With DFT-HSE06, we obtain for the point defect Va_Cu^× in tetragonal Mg2ScCu (P4mm, tetragonal) (32-site supercell, all Δμ = 0 relative to the elemental phases) (remark: doubtful: it includes the strain energy of another functional's geometry) an E_f of 1.13 eV.
Calculations on the point defect Ni_Sn^× in cubic Ni7Sn (Fm-3m, cubic) (32-atom cell, Sn-rich growth conditions) with DFT (LDA) (remark: doubtful: it includes the strain energy of another functional's geometry) yield an E_f of 1.21 eV.
With PET-MAD-S 1.6 (machine-learned potential), we obtain for the point defect Au_Y^× in tetragonal Y2Pt3AuAl4 (P-4m2, tetragonal) (30-site supercell, all Δμ = 0 relative to the elemental phases) an E_f of 3.45 eV.
With MACE-MPA-0 (machine-learned potential), we obtain for a neutral H interstitial in Pt4PdCu4 (I4/mmm) (27-atom cell, from the pure elements) an E_f of 0.32 eV.
Calculations on the point defect Va_Ti^× (site 2 of 2) in trigonal TiMoSeTe3 (P3m1, trigonal) (36-site supercell, all Δμ = 0 relative to the elemental phases) with TM (remark: doubtful: it includes the strain energy of another functional's geometry) yield an E_f of 3.41 eV.
Calculations on a neutral C interstitial in Nb4AuZnC2 (P-6m2) (32-atom cell, from the pure elements) with MS-B86bl (remark: doubtful: it includes the strain energy of another functional's geometry) yield an E_f of 1.22 eV.
With optB88-vdW, we obtain for the point defect Ru_Al^× (next to 10 Al and 1 Ru) in orthorhombic RuNiAl12 (Amm2, orthorhombic) (42-site supercell, all Δμ = 0 relative to the elemental phases) (remark: doubtful: it includes the strain energy of another functional's geometry) an E_f of -1.96 eV.
With MACE-MPA-0 (machine-learned potential), we obtain for the point defect Va_La^× (site 2 of 2) in orthorhombic La3ScO6 (Amm2, orthorhombic) (30-site supercell, all Δμ = 0 relative to the elemental phases) an E_f of 10.39 eV.